{"compound": "Si", "space_group": "Fd-3m", "system": "interstitial O at the extrinsic stacking fault on (111), charge 0, relative to its lowest site in the bulk", "method": "r2SCAN (VASP)", "remark": "not checked against measurements", "site energy (0.0 Å from the fault's middle, beside 2 Si) [eV]": 0.095, "site energy (1.8 Å from the fault's middle, beside 2 Si) [eV]": -0.005, "site energy (3.1 Å from the fault's middle, beside 2 Si) [eV]": -0.030}
{"compound": "ZnO (P63mc) with Si on 6.25% of the Zn sites (2.6×10²¹ cm⁻³)", "system": "periodic array of neutral dopants, at the undoped r2SCAN lattice, no spin-orbit coupling", "method": "LAK on r2SCAN geometries", "remark": "not checked against measurements; the Fermi level is uncertain", "Fermi level above the conduction band edge [eV]": 2.260}
{"compound": "alpha-cristobalite SiO2 (101) surface, single silanol coverage 4.9 /nm²", "system": "reaction O-SiCl3* + H2O → O-SiCl2(OH)* + HCl (co-reactant's ligand exchange; following O-H* + SiCl4 → O-SiCl3* + HCl; the grafted Si is bonded to one O of the surface), 1.63 nm² supercell", "method": "HSE06-D3(BJ)//r2SCAN+rVV10", "remark": "not checked against measurements", "adsorption energy before reaction (negative if bound) [eV]": -0.73, "reaction energy (from the separated reactants to the separated products) [eV]": -0.29, "reaction energy (from the separated reactants to the separated products, at the best site found) [eV]": -0.39, "reaction energy (from the separated reactants to the adsorbed products, before desorption) [eV]": -0.81, "desorption energy of the gaseous product [eV]": 0.52}
{"compound": "gaseous SiH3OO", "system": "name: silylperoxyl radical", "method": "binary-encounter-Bethe (BEB) theory on Hartree-Fock orbitals with an ωB97M-V threshold", "remark": "not checked against measurements", "total electron-impact ionization cross section at 100 eV [Å²]": 6.27, "total electron-impact ionization cross section at 200 eV [Å²]": 5.21, "total electron-impact ionization cross section at 500 eV [Å²]": 3.17, "total electron-impact ionization cross section at 1000 eV [Å²]": 1.95}
{"compound": "the gas-phase reaction Si(NEt2)(OMe)3 → Si(NHEt)(OMe)3 + C2H4", "method": "PBE0-D3(BJ)", "remark": "not checked against measurements", "activation enthalpy at 298 K (one step) [kJ/mol]": 281.6, "activation entropy at 298 K and 1 bar (one step) [J/(mol K)]": -8}
{"compound": "organosilicate glass (SiCOH) with CH2 as a quarter of its bridges (modelled as Si32C16O48H32)", "system": "one NO molecule, at one cell's lowest site, centred 2.3 Å from the nearest atom of the undisturbed glass, closest contact N to H 2.57 Å", "method": "r2SCAN on r2SCAN+rVV10 geometries", "remark": "not checked against measurements; the glass is a bond-switching model; the search can miss sites where the gas takes an electron or reacts", "solution energy (from the free gas, negative if bound) [eV]": -0.09}
{"compound": "tetragonal tin monophosphide", "system": "relaxed using the r2SCAN functional", "method": "r2SCAN meta-GGA", "product ρλ of resistivity and mean free path (constant mean free path, along a) [×10⁻¹⁶ Ω m²]": 8.98, "product ρλ of resistivity and mean free path (constant mean free path, along c) [×10⁻¹⁶ Ω m²]": 70.5, "product ρλ of resistivity and mean free path (constant mean free path, from the conductivity's mean over directions) [×10⁻¹⁶ Ω m²]": 12.7}
{"compound": "diffusion of carbon along the Σ5 (310)[001] symmetrical tilt grain boundary in body-centered cubic niobium", "method": "RPBE", "remark": "the same calculation in r2SCAN missed its lab check", "migration barrier of the interstitial C (along [001]) [eV]": 1.36, "migration barrier of the interstitial C (along [1-30]) [eV]": 1.36}
{"compound": "cerium-doped HfO2 in the polar Pca2_1 phase, Ce on 6.25% of cation sites", "system": "in-plane lattice fixed to the polar phase's (111) plane at +2% biaxial strain, most stable orientation of this phase, one Hf30Ce2O64 special quasirandom structure", "method": "HSE06 on r2SCAN+rVV10 geometries", "remark": "not checked against measurements", "energy relative to the polar Pca21 film [meV per formula unit]": 0.0}
{"compound": "reaction Ir(EtCp)(cod)* → Ir(cyclo[C(CHCH3)CHCHCHCH])(cod)* + H* on Ir(111) precovered with 0.6 (EtCp) per nm²", "system": "1.61 nm² cell, cod: 1,5-cyclooctadiene", "method": "harmonic transition-state theory on optB88-vdW//rev-vdW-DF2", "remark": "the same calculation in rev-vdW-DF2 missed its lab check on clean surfaces' barriers; any barrier to entering the layer is left out; may be too fast, as any rise to the separated fragments isn't counted", "log10 of the reaction probability per collision from the gas (300 °C, if the layer doesn't block it)": -0.3}
{"compound": "AlH2(Me-amd) adsorbed on Al/Ni-terminated NiAl(110)", "system": "Me-amd: N,N'-dimethylacetamidinate", "method": "RPBE//rev-vdW-DF2", "remark": "the same calculation in rev-vdW-DF2 missed its lab check on binding energies", "harmonic free energy of adsorption at 10 Pa (200 °C) [eV]": 0.02, "harmonic free energy of adsorption at 10 Pa (300 °C) [eV]": 0.29, "harmonic free energy of adsorption at 10 Pa (400 °C) [eV]": 0.56}
{"compound": "gaseous Mo(PH3)", "system": "name: (phosphine)molybdenum", "method": "PBE0-D3(BJ)//ωB97X-D3(BJ)", "remark": "the quintet is spin-contaminated, so the true gap may differ much; a species has a lower, rearranged form", "electronic energy of the quintet relative to the septet [eV]": 0.69}
{"compound": "gaseous InMe", "method": "PBE0-D3(BJ)", "In-C distance (centre to ligand) [Å]": 2.235, "intrinsic atomic orbital charge on the central In [e]": 0.41, "Bader charge on the central In [e]": 0.51}
{"compound": "hydroxylated α-Al2O3(0001) surface (15.3 bridging OH nm⁻²)", "system": "reaction (O)2AlMe* + H2O → (O)2Al(OH)* + CH4 (co-reactant's ligand exchange; following O-H* + AlMe3 → O-AlMe2* + CH4 and then O-H* + O-AlMe2* → (O)2AlMe* + CH4; the grafted Al is bonded to one Al, two O and one OH of the surface), 1.37 nm² supercell", "method": "r2SCAN+rVV10", "length of the new Al-O bond in the product [Å]": 1.70, "length of the new H-O bond in the product [Å]": 0.96}
{"compound": "amorphous In-Ga mixed oxide with a molar In-to-Ga ratio of 1:1", "system": "Ga atom (bonded to 6 O at 1.93 to 2.08 Å), defect-free, melt-quenched sample 1", "method": "LAK on r2SCAN geometries", "remark": "such values missed their lab check; a learned potential made the glass", "quadrupole coupling C_Q of ⁷¹Ga [MHz]": -14.2}
{"compound": "oxidation of the Si-Si linkage in SiH2(OH)-SiH(SiH3)2 (a molecular model of silicon) in aqueous media with H2O2 as the oxidant", "system": "stepwise oxidation mechanism, 3 additional explicit waters, etchant concentration 1 mol/L", "method": "r2SCAN-D4/SMD//B3LYP-D4", "remark": "this method missed its lab check", "Gibbs energy barrier at 25 °C (largest rise from the reactants or any minimum reached first) [kJ/mol]": 56.7, "log10 of the Eyring rate per bond in s⁻¹ (25 °C, 1 mol/L of etchant)": 2.9}
{"compound": "gaseous CuCl(NH3)⁻", "system": "doublet, anion of: amminechlorocopper", "method": "ωB97X-D3(BJ)", "Hirshfeld charge on the Cu atom [e]": -0.18, "Hirshfeld charge on the Cl atom [e]": -0.53, "Hirshfeld charge on the ammine ligand [e]": -0.29, "Hirshfeld spin population on the Cu atom": 0.45, "Hirshfeld spin population on the Cl atom": 0.01, "Hirshfeld spin population on the ammine ligand": 0.54}
{"compound": "the reaction Ru(PhEt)* + O* → Ru(cyclo[C(CH2CH2)CHCHCHCHCH])* + OH* on Ru(10-15)", "system": "PhEt: ethylbenzene", "method": "harmonic transition-state theory on r2SCAN+rVV10//rev-vdW-DF2", "remark": "the same calculation in rev-vdW-DF2 missed its lab check on barriers", "log10 of the forward rate constant in s⁻¹ (200 °C, per site at unit coverages)": -7.0, "log10 of the forward rate constant in s⁻¹ (300 °C, per site at unit coverages)": -3.6, "log10 of the forward rate constant in s⁻¹ (400 °C, per site at unit coverages)": -1.2, "log10 of the backward rate constant in s⁻¹ (300 °C, per site at unit coverages)": -2.9}
{"compound": "SiBrCl_ads → SiBr_ads + Cl_ads on silicon-terminated tetragonal WSi2(112)", "method": "RPBE//rev-vdW-DF2", "remark": "not checked against measurements", "reaction energy (each species adsorbed separately) [eV]": -0.41}
{"compound": "Si0.5Ge0.5(100)(2×1) with one Cl per dimer atom", "system": "etch step (*Si)SiCl3 + HCl(g) → *SiH + SiCl4(g) (HCl breaking the last Si-Si back bond; once the site has reacted with 2 Cl2), 1.22 nm² supercell", "method": "r2SCAN+rVV10", "remark": "this method missed its lab check on barriers; a barrierless path may exist; a higher saddle may lie on the way; includes the strain of a crowded layer; one random arrangement of the alloy; other bonds change too; the saddle covers only a later part of the step; the saddle covers only part of the step", "reverse barrier (from the adsorbed products) [eV]": 2.81}
{"compound": "isolated neutral Ti–Pt atom pair", "system": "best candidate found for the electronic ground state", "method": "scalar-relativistic r2SCAN", "highest occupied orbital energy (0.7 Å apart) [eV]": -4.02, "highest occupied orbital energy (0.8 Å apart) [eV]": -3.86, "highest occupied orbital energy (0.9 Å apart) [eV]": -3.93, "highest occupied orbital energy (1 Å apart) [eV]": -3.99, "highest occupied orbital energy (1.1 Å apart) [eV]": -3.97, "highest occupied orbital energy (1.2 Å apart) [eV]": -3.88}
{"compound": "wurtzite-structure AlN containing 12.5 at.% strontium and 12.5 at.% titanium relative to total cations", "system": "zero stress, one Al36Sr6Ti6N48 special quasirandom structure (SQS)", "method": "DFT (PBEsol)", "longitudinal sound speed along c at open circuit [km/s]": 8.69}
{"compound": "gas-phase dissociation ZnEt(NEt2) → Zn(NEt2) + C2H5", "method": "r2SCAN-D4//ωB97X-D3(BJ)", "remark": "not checked against measurements", "bond dissociation energy at 0 K [eV]": 2.78}
{"compound": "hydroxylated (-111) surface of monoclinic HfO2 with 2.3 terminal and 2.3 bridging OH groups per nm²", "system": "O atom (bonded to H and P; donating an H bond to O; O-P 1.55 Å) of intact adsorbed BuPO3H2, adsorption density 0.76 nm⁻²", "method": "r2SCAN on r2SCAN+rVV10 geometries", "remark": "at best metastable, as a reacted form is lower", "Bader charge of O (ground state) [e]": -1.48, "Bader charge of O (with the core hole, counting its charge) [e]": -0.84, "adsorbate's gain of Bader electrons with the core hole (which overstates the charge transfer)": 0.16}